First-principles data

According to r2SCAN, CsCl-type TiZn (started as CsCl type) has a bulk modulus B_0 of 126 GPa.
According to optB88-vdW, Li4TaBiNb2O12 (R3) (-3% uniaxial strain along [0001]) (remark: doubtful: it includes the strain energy of another functional's geometry) has an energy relative to the unstrained structure of 9.570 meV atom⁻¹.